Computed values

When the (001) surface of Ag6Al (C2/m) (18.8 Å film) is calculated with MACE-MPA-0 (machine-learned potential), the γ$_{surf}$ is 0.88 J m-2.
We ran HSE06 on a (110)-oriented B19 IrW surface (Pmma) (5.9 Å thin film) (remark: doubtful: it includes the strain energy of another functional's geometry) and found that its γ$_{surf}$ is 3.69 J m-2.
We ran r2SCAN on a (010)-oriented Fe$_3$Cr$_5$ surface (Cmmm) (5.9 Å thin film) (remark: doubtful: the reference from which the result counts may be unsound) and found that its γ$_{surf}$ is 2.35 J m-2.
When a (10$\bar{1}$0)-oriented Al$_3$AuIr$_2$Zr$_3$ surface (P$\bar{6}$2m) (6.3 Å thin film) is calculated with PBEsol, the γ$_{surf}$ is 2.28 J m-2.
We ran HSE06 on a (11$\bar{2}$0)-oriented Rb$_3$OI surface (P6$_3$/mmc) (15.4 Å thin film) and found that its γ$_{surf}$ is 0.11 J m-2.
When a (001)-oriented WCa$_2$O$_5$ surface (C2) (10.7 Å thin film) is calculated with r2SCAN, the γ$_{surf}$ is 0.68 J m-2.
We ran MS-PBEl on the (10-11) surface of Cu2HfP2 (P-3m1) (8.6 Å film) (remark: doubtful: it includes the strain energy of another functional's geometry) and found that its γ$_{surf}$ is 1.53 J m-2.
When a (001)-oriented Sn$_4$Rh surface (I4$_1$/acd) (11.6 Å thin film) is calculated with PBEsol, the γ$_{surf}$ is 0.63 J m-2.
When the (100) surface of V3Si2 (P4/mbm) (6.3 Å film) is calculated with LDA (remark: doubtful: it includes the strain energy of another functional's geometry), the γ$_{surf}$ is 3.17 J m-2.
When a (010)-oriented NiMnSc$_2$O$_6$ surface (P2$_1$/c) (5.3 Å thin film) is calculated with PBEsol+U (remark: not the ground state; doubtful: it includes the strain energy of another functional's geometry), the γ$_{surf}$ is 1.73 J m-2.
When a (101)-oriented Ni$_8$V surface (I4/mmm) (9.4 Å thin film) is calculated with MACE-MPA-0 (machine-learned potential), the γ$_{surf}$ is 2.81 J m-2.
When a (10$\bar{1}$0)-oriented Au$_6$SrSi surface (R$\bar{3}$m) (7.7 Å thin film) is calculated with r2SCAN+rVV10 (remark: doubtful: it includes the strain energy of another functional's geometry), the γ$_{surf}$ is 0.81 J m-2.